Q: What does HSE06@PBE give for CdZn2Te3 (C2221) (+0.75% biaxial strain in the (100) plane)?
A: The calculated band gap is 1.70 eV.

Task: estimate the SCAN result for TaNbCo4 (F-43m) (spins ferromagnetic).
Answer: calculated band gap 0.00 eV